DFT results

Calculations on Al8Ga4PtAgLa2 [I4/mmm] with PET-OMat-S (machine-learned potential) yield a G_H of 33.37 GPa, an E_Hill of 88.05 GPa, a single-crystal elastic constant C11 of 118.3 GPa, a single-crystal elastic constant C12 of 50.40 GPa, a single-crystal elastic constant C13 of 72.23 GPa and a single-crystal elastic constant C33 of 105.6 GPa.

With PET-OMAD-S (machine-learned potential), we obtain for Mg2Hg2BeZn3S8 [Pm] a G_H of 23.65 GPa, an E_Hill of 63.32 GPa, a Poisson's ratio from the Hill-averaged bulk and shear moduli of 0.338, a v_L (polycrystal) of 4.607 km/s, a transverse acoustic velocity v_T in polycrystalline form of 2.277 km/s and a Debye temperature Θ_D from the average sound velocity of 277.0 K.

With EAM (force field), we obtain for Cu6Co3TiZr2 [Cmmm] (remark: doubtful: it relaxed to a cell whose proportions differ from the given one's by over 8%) a G_H of 23.84 GPa, an E_Hill of 67.23 GPa, a highest phonon frequency at q = 0 for the cell used in the calculation of 311.5 cm-1, a relative energy vs. Fmmm ordering of -0.587 meV/atom, a Poisson's ratio from the Hill-averaged bulk and shear moduli of 0.410 and a v_L (polycrystal) of 4.370 km/s.

With MACE-MPA-0 (machine-learned potential), we obtain for Mg2PtSn [Cmc21] a G_H of 22.73 GPa, an E_Hill of 61.34 GPa, a Poisson's ratio from the Hill-averaged bulk and shear moduli of 0.349, a v_L (polycrystal) of 3.647 km/s, a transverse acoustic velocity v_T in polycrystalline form of 1.756 km/s and a Debye temperature Θ_D from the average sound velocity of 215.1 K.

Calculations on InCu7 [Fm-3m] with PET-OMAD-S (machine-learned potential) yield a G_H of 47.10 GPa, an E_Hill of 126.2 GPa, a single-crystal elastic constant C11 of 161.7 GPa, a single-crystal elastic constant C12 of 115.3 GPa, a single-crystal elastic constant C44 of 75.39 GPa and a Poisson's ratio from the Hill-averaged bulk and shear moduli of 0.339.

Calculations on AlNi2Nb [P4/mmm] (fixed NbPd2Al cell) with PET-OMat-S (machine-learned potential) yield a G_H of 50.05 GPa, an E_Hill of 125.1 GPa, a single-crystal elastic constant C11 of 154.4 GPa, a single-crystal elastic constant C12 of 60.05 GPa, a single-crystal elastic constant C13 of 55.92 GPa and a single-crystal elastic constant C33 of 108.6 GPa.

Calculations on Ta8N [P42/mnm] with PET-OMat-S (machine-learned potential) yield a G_H of 68.84 GPa, an E_Hill of 186.0 GPa, a single-crystal elastic constant C11 of 307.6 GPa, a single-crystal elastic constant C12 of 144.6 GPa, a single-crystal elastic constant C13 of 169.2 GPa and a single-crystal elastic constant C33 of 288.5 GPa.

With MACE-MPA-0 (machine-learned potential), we obtain for RhCr [Amm2] a G_H of 86.91 GPa, an E_Hill of 224.3 GPa, a Poisson's ratio from the Hill-averaged bulk and shear moduli of 0.290, a v_L (polycrystal) of 5.484 km/s, a transverse acoustic velocity v_T in polycrystalline form of 2.980 km/s and a Debye temperature Θ_D from the average sound velocity of 419.4 K.